DFT results

NaCl-type ErP, (111) facet, terminated by a half layer of Er, with P beneath by r²SCAN -> surface energy γ 2.13 J/m^2
Pt8 V1 (I4/mmm, #139), (100) facet, Pt-terminated, with 2 Pt beneath by r²SCAN -> surface energy γ 2.20 J/m^2
Bi1 In6 (R-3, #148), (10-10) facet, In-terminated, with In and In beneath by r²SCAN -> surface energy γ 0.36 J/m^2
Cs1 O8 P2 Ta1 (C2/m, #12), (001) facet, terminated by a half layer of Cs, with O beneath by r²SCAN -> surface energy γ 0.25 J/m^2
Ba1 Cr2 O14 P4 (P-1, #2), (001) facet, O-terminated, with PO beneath by r2SCAN+U -> surface energy γ 0.81 J/m^2
Au1 Y3 (Pnma, #62), (010) facet, Y-terminated, with YAu beneath by r²SCAN -> surface energy γ 1.08 J/m^2
Ge2 Ni3 Sr1 (P63/mmc, #194), (10-11) facet, terminated by a half layer of Ni, with Ge beneath by r²SCAN -> surface energy γ 1.51 J/m^2
As1 Cu2 (P4/nmm, #129), (100) facet, terminated by a half layer of As1 Cu2, with As1 Cu2 beneath by r²SCAN -> surface energy γ 0.79 J/m^2
Si1 Ta5 (Cmmm, #65), (110) facet, terminated by a half layer of Si, with Ta beneath by r²SCAN -> surface energy γ 2.46 J/m^2
Al1 Cu1 Sc2 (P4/mmm, #123), (100) facet, terminated by a half layer of CuAl, with 2 Sc beneath by r²SCAN -> surface energy γ 1.64 J/m^2
Er3 S6 Sm1 (P21/m, #11), (001) facet, S-terminated, with Er beneath by r²SCAN -> surface energy γ 1.03 J/m^2
B1 La1 Mn2 Si2 (P4/mmm, #123), (101) facet, terminated by a half layer of MnB, with Si beneath by r²SCAN -> surface energy γ 1.57 J/m^2
orthorhombic BaNb2O6 (C2221, #20), (010) facet, terminated by 4 O, with 2 O beneath by r²SCAN -> surface energy γ 0.99 J/m^2
Hf3 P2 (Pnma, #62), (100) facet, Hf-terminated, with P beneath by r²SCAN -> surface energy γ 1.83 J/m^2
Cu1 Mn1 O4 V1 (Cmcm, #63), (111) facet, terminated by a half layer of Mn, with O beneath by r2SCAN+U -> surface energy γ 0.72 J/m^2
Ag3 Ga8 Y3 (Immm, #71), (123) facet, Ga-terminated, with Ga and YAgGa beneath by r²SCAN -> surface energy γ 1.03 J/m^2
Ba2 Sb4 Sr3 (P21/c, #14), (010) facet, Ba-terminated, with Sr beneath by r2SCAN+rVV10 -> surface energy γ 0.63 J/m^2
Ba3 O11 Te4 (P-1, #2), (010) facet, Ba-terminated, with O beneath by r²SCAN -> surface energy γ 0.40 J/m^2
IrV3O9 (C2/c), (001) surface, ending in half a plane of IrO over O by r2SCAN+U -> surface energy γ 1.21 J/m^2
Ba2In (Pnma), (100) surface, ending in Ba over Ba and In by r²SCAN -> surface energy γ 0.44 J/m^2
Ca2SiSe4 (Pnma), (100) surface, ending in Ca over 2 Se by r2SCAN+rVV10 -> surface energy γ 0.58 J/m^2
ZrNiAl-type YbPdSn, (10-10) facet, terminated by a half layer of YbPdSn, with Sn beneath by r²SCAN -> surface energy γ 1.11 J/m^2
Sr3(BO3)2 (R-3c), (0001) surface, ending in BO3 over 3 Sr by r²SCAN -> surface energy γ 0.60 J/m^2
Bi3 Sc1 Se6 (P21/m, #11), (100) facet, Bi-terminated, with Se beneath by r2SCAN+rVV10 -> surface energy γ 0.53 J/m^2
Heusler TmAu2In (Fm-3m, #225), (100) facet, terminated by a half layer of Au, with TmIn beneath by r²SCAN -> surface energy γ 1.24 J/m^2
P1 S4 Tl3 (Pnma, #62), (010) facet, Tl-terminated, with S beneath by r2SCAN+rVV10 -> surface energy γ 0.24 J/m^2
O1 Sb2 Sr2 Zn2 (P63/mmc, #194), (10-11) facet, terminated by a half layer of SrZn2, with O beneath by r²SCAN -> surface energy γ 0.78 J/m^2
C6H8CdN10O4 (C2/c, #15), (11-1) facet, terminated by H (out of NH), with H (out of CH), N (out of ON), Cd, O (out of ON), C (out of CH), CO, N (out of NH) and NH2 beneath by r2SCAN+rVV10 -> surface energy γ 0.34 J/m^2
Ruddlesden-Popper Sr3Fe2O6 (I4/mmm, #139), (101) facet, FeO-terminated, with O beneath by r2SCAN+U -> surface energy γ 0.91 J/m^2
Se2 Yb1 (P4/nmm, #129), (100) facet, Se2 Yb1-terminated, with Se2 Yb1 beneath by r²SCAN -> surface energy γ 0.86 J/m^2
C20H24N2O14Rb2 (P-1, #2), (1-11) facet, terminated by H (out of HO2), with O (out of HO), a half layer of H, HO, H (out of HO), 2 O (out of HO2) and H beneath by r2SCAN+rVV10 -> surface energy γ 0.24 J/m^2
CrB-type SrSi (Cmcm, #63), (001) facet, terminated by a half layer of SrSi, with SrSi beneath by r²SCAN -> surface energy γ 0.72 J/m^2